PdCo5(11-20) (space group No. 164) (slab thickness = 7.6 Å) was studied in DFT (r2SCAN), where its DOS within ~0.2 eV of EF equals 0.781 states/eV per atom, its spin polarization around the Fermi energy equals -60.41 % and its largest atomic spin magnetic moment equals 2.130 Bohr magnetons.
Within hybrid DFT (HSE06), MgCa2Ba(110) (space group No. 99) (slab thickness = 8.7 Å) (remark: doubtful) is found to have a DOS within ~0.2 eV of EF of 1.076 states/eV per atom.